Calculated properties

- intermediate in the aqueous cleavage of the Si-Ge bond of Si(OH)-Ge at a corner of a ten-atom cage cut from silicon and capped with H, as on a (111) face, with Si elsewhere (a cluster model of SiGe) by OH⁻, 3 further explicit waters, etchant at 1 mol/L, direct path with no adduct; at this point: with the bond broken and a new group on the center: ωB97M-V/SMD//B3LYP-D4 Si-Ge Wiberg bond order (bond to the leaving group) 0.12, intrinsic atomic orbital charge on the central Si 1.05 e, intrinsic atomic orbital charge on the leaving Ge -0.40 e
- ZnO (hexagonal, P63mc) with 6.25% Mo occupancy on the Zn site (2.6×10²¹ cm⁻³), neutral dopants repeated periodically, r2SCAN lattice constants of the undoped host, site symmetry m (Cs), SOC neglected: TASK on r2SCAN geometries (remark: not checked against measurements; another form is close in energy, and other methods may prefer it; dopant states pin the Fermi level, so the carrier count is an estimate) mean energy of the second-lowest majority-spin Mo d level in the conduction band (above the valence band edge) 4.05 eV, bottom of the second-lowest majority-spin Mo d level in the conduction band (above the valence band edge) 3.51 eV, top of the second-lowest majority-spin Mo d level in the conduction band (above the valence band edge) 4.63 eV, filling of the second-lowest majority-spin Mo d level in the conduction band 0.0 %, share on Mo of the second-lowest majority-spin Mo d level in the conduction band 54 %
- reaction AlH2(Cp)* → AlH(Cp)* + H* on Al-terminated NiAl(100): rev-vdW-DF2 (remark: this method puts whole depositions too far uphill; an adsorbate's ring lies on the surface, and has nearly left its metal) reaction energy (each species adsorbed separately) -0.07 eV
- Ni growth on Ni(111) by thermal ALD, half-cycle A: Ni(CH2CHCH2)2, half-cycle B: O2, doses: 10 Pa for 2 s then 100 Pa for 10 s, with 5 s purges: a mean-field microkinetic model on r2SCAN+rVV10//rev-vdW-DF2 (worse than guessing on published processes) (remark: this model missed its lab check; the growth of metal is probably false, as such processes give oxides; the model has no sink for the precursor's carbon, so any that stays limits growth; saturation is unsure, as dense layers rebuild the surface; self-limited growth) net Ni growth per cycle (300 °C) 2.6 atoms/nm²
- HfZrO4 [Pc], N on O's site, on the O site with 2 Hf + 2 Zr neighbours at a mean 2.19 Å, net spin 1 μB at charge +6 and 0 μB at charge +5: DFT (r2SCAN) (remark: it has rearranged away from the named sites; one charge is never the lowest (negative U); an unsure charge correction; one charge would lose its carrier to a band; a lower structure may be missing; such energies were too low in their lab check) vertical emission energy if radiative (electron capture at charge +6) 4.03 eV
- hydroxylated monoclinic HfO2(001), with 7.6 bridging OH per nm², C atom (in C11H24HfN3; bonded to 3 H and N; C-N 1.46 Å; one of 4 alike) of reacted HfCp(NMe2)3 (turned into C11H24HfN3 (with H from the slab, on Hf and O)), coverage 0.95 per nm²: PBEsol ΔSCF on r2SCAN+rVV10 geometries (remark: its lab check passed, but had no case like this; other products may be lower) core-level C 1s binding energy (from the vacuum level of the adsorbate-free surface, calibrated to one measured line) 290.89 eV
- reaction MoHCp(CO)3* + O* → MoHCp(CO)2* + CO2* on Mo(110) precovered with 11.4 O per nm², surface cell area 1.75 nm²: harmonic transition-state theory on optB88-vdW//rev-vdW-DF2 (remark: the same calculation in rev-vdW-DF2 missed its lab check on clean surfaces' barriers; a bond is so stretched that an adsorbate may be little more than its pieces; it may split as it lands; the layer rearranges into a lower form than its reference; the layer has a lower arrangement that the search missed; the barrier may be far too high, as the path may not begin at the reactant's lowest pose; the layer rearranges into a higher form than its reference, and a lower one may exist; may be too fast, as any rise to the separated fragments isn't counted) log10 of the forward rate constant in s⁻¹ (200 °C, per site at unit coverages) -15.2, log10 of the forward rate constant in s⁻¹ (300 °C, per site at unit coverages) -10.2, log10 of the forward rate constant in s⁻¹ (400 °C, per site at unit coverages) -6.8
- a-SiO2 terminated by OSi(CH3)3 (2.1 nm⁻²) and OH (2.1 nm⁻²), surface Si atom (bonded to O and 2 C, and to O of the adsorbate; 1.3 Å below the adsorbate-free surface's top heavy atom) beside reacted tBuCOOH (turned into C6H13O2 (with CH3 from the slab, on Si)), θ = 0.69 nm⁻²: r2SCAN on r2SCAN+rVV10 geometries (remark: one small patch, and a learned potential made the glass; the surface is metastable, as it has a lower form; other products may be lower) Bader charge of Si (ground state) 3.01 e, Bader charge of Si (with the core hole, counting its charge) 2.57 e
- dissociation of adsorbed NH3 into adsorbed NH2 and H on CO-precovered Ir(111) (7.8 CO per nm²), surface cell area 1.03 nm²: RPBE//rev-vdW-DF2 (remark: not checked against measurements; the layer rearranges into a higher form than its reference, and a lower one may exist) reaction energy (each species adsorbed separately) 0.54 eV
- amorphous ternary oxide containing indium and gallium in a mole ratio of 2 to 1, O atom (bonded to 3 In and 1 Ga; 3.21 Å from the defect) at an O vacancy (charge 0; the missing O was bonded to 2 In and 2 Ga; nearest metals In at 1.7 Å, Ga at 1.7 Å, In at 2.1 Å, Ga at 2.9 Å and Ga at 3.6 Å): HSE06 on r2SCAN geometries (remark: such values missed their lab check; a learned potential made the glass; includes a lasting rearrangement of the glass) quadrupole coupling C_Q of ¹⁷O 3.01 MHz
- amorphous Ga-Zn oxide (Ga:Zn = 5:1), O atom (bonded to 3 Ga; 2.61 Å from the defect) at an O vacancy holding one H (charge -1; as H on metal; the missing O was bonded to 3 Ga; nearest metals Ga at 1.9 Å, Ga at 2.0 Å, Ga at 2.5 Å, Ga at 2.9 Å and Zn at 3.0 Å): DFT (r2SCAN) (remark: such values missed their lab check; a learned potential made the glass; metals trap two of the electrons; includes a lasting rearrangement of the glass; the sign means little, as η is near 1) quadrupole coupling C_Q of ¹⁷O 4.18 MHz, field-gradient asymmetry η 0.93
- uncharged aqueous species [Pt(C2O4)(OH)2(H2O)2], octahedral, singlet, ligand bound by 2 carboxyl O; ligand, in any protonation state: oxalate: ωB97M-V/SMD//B3LYP-D4 with 12 explicit outer waters total intrinsic atomic orbital charge on the outer waters 0.27 e